Computed values

compound, space group, case, method, result
Ru-Ni compound RuNi, No. 166, (0001) plane strained biaxially by +2%, DFT (PBE), strain perpendicular to the (0001) plane -1.181 %
MoVP2I2, No. 187, at 0.5 GPa, rev-vdW-DF2, calculated band gap Eg 0.00 eV